{"compound": "NaMgSbCl6", "space_group": "P312", "method": "BLYP", "remark": "without LO-TO splitting", "highest-frequency Γ mode without LO–TO splitting [cm^-1]": 276}